Computed values

Task: estimate the PBEsol result for the band of the O-H stretch of weakly hydrogen-bonded OH bonded to Hf and Si (one mode per cell) at the reacting site after the step O-HfCl3* + N2H4 → O-HfCl2(NHNH2)* + HCl (earlier: HfCl4 binds at O-H and loses Cl as HCl) on α-cristobalite SiO2(101) with 4.9 single silanols per nm² (1.6 nm² cell) (remark: such values missed their lab check in r2SCAN+rVV10; the product may have lower forms).
Answer: harmonic wavenumber 3431 cm-1

Task: estimate the PBEsol result for the band of the bend of NH bonded to three Al (the higher in wavenumber of 2 such; one mode per cell) at the reacting site before the step N-H* + MoO2Cl2 → N-MoO2Cl* + HCl on saturated AlN(10-10) with one Al–NH2 bond per topmost Al and one N–H bond per topmost N (0.9 nm² cell).
Answer: harmonic wavenumber 1000 cm-1

Q: What does PBEsol give for the band of the antisymmetric N-H stretch of weakly hydrogen-bonded NH2 bonded to Si (3 modes per cell) at the reacting site before the step N-H* + Hf(OMe)4 → N-Hf(OMe)3* + MeOH on β-Si3N4(0001) with surface densities of 6.0 nm⁻² for NH2 and 6.0 nm⁻² for NH (1.5 nm² cell) (remark: such values missed their lab check in r2SCAN+rVV10)?
A: The harmonic wavenumber (intensity-weighted mean) is 3509 cm-1.

Q: What does rev-vdW-DF2 give for the band of the Al-O stretch of OH bonded to two Al (2 modes per cell) at the reacting site before the step O-H* + O-MoF5* → (O)2MoF4* + HF (earlier: MoF6 binds at O-H and loses F as HF) on hydroxylated α-Al2O3(0001) surface with 15.3 bridging OH groups per nm² (1.4 nm² cell) (remark: such values missed their lab check in r2SCAN+rVV10; less sure, as it couples to atoms that were held)?
A: The harmonic wavenumber (intensity-weighted mean) is 684 cm-1.

Q: What does rev-vdW-DF2 give for the band of the Ge-H stretch of GeH bonded to B, Ge and two Si (one mode per cell) at the reacting site after the step BH3(g) → BH2* + H* (at the two atoms of one dimer (bare Ge and bare Ge)) on bare Si(001)-2×1 (2.4 nm² cell) (remark: the product may have lower forms)?
A: The harmonic wavenumber is 1910 cm-1.

Task: estimate the r²SCAN+rVV10 result for the band of the antisymmetric deformation of CH3 bonded to Si (6 modes per cell) at the reacting site after the step O-H* + SiMe3(NMe2) → O-SiMe3* + HNMe2 on In2O3(111) (bixbyite, hydroxylated, 3.4 bridging OH/nm²) (1.8 nm² cell) (remark: such values missed their lab check in r2SCAN+rVV10; noisy force constants; the product may have lower forms).
Answer: harmonic wavenumber (intensity-weighted mean) 1451 cm-1 and harmonic wavenumber with D in place of H 1047 cm-1

Task: estimate the ωB97X-D3(BJ) result for gaseous IrOCl (name: chlorooxoiridium).
Answer: harmonic wavenumber (mode 1 of 3 in ascending order) 113 cm-1, harmonic wavenumber (mode 2 of 3 in ascending order) 423 cm-1 and harmonic wavenumber (mode 3 of 3 in ascending order) 1070 cm-1

Q: What does HSE06 at r²SCAN's lattice give for the N_{i}–N_{i} pair in baddeleyite-type HfO2 (charge +2, at a 3-fold site of O, C1 symmetry, local vibrational mode: the 3rd highest of 4) (remark: its lab check passed, but had no case like this)?
A: The harmonic wavenumber is 1152 cm-1.

Task: estimate the r²SCAN+rVV10 result for the band of the bend of SiH bonded to three Ge (2 modes per cell) at the reacting site before the step Si-H* + HfCl4 → Si-HfCl3* + HCl on Si0.5Ge0.5(100)-(2×1) at 1 ML H coverage (one H on each dimer atom) (1.2 nm² cell) (remark: one random arrangement of the alloy).
Answer: harmonic wavenumber (intensity-weighted mean) 607 cm-1 and harmonic wavenumber with D in place of H 451 cm-1